HSE06 predicts that ordered Mg$_{0.125}$Zn$_{0.875}$Se (space group F-43m) has a computed E$_{g}$ of 2.49 eV.

r²SCAN gives TiMn$_{2}$ (space group I4/mmm) a computed E$_{g}$ of 0.00 eV.

r²SCAN predicts that Mg3RuO5 (space group C2/m) has a computed E$_{g}$ of 0.36 eV.

r2SCAN+rVV10 gives Bi$_{2}$CoTe$_{5}$ (space group C2/m) a computed E$_{g}$ of 0.00 eV.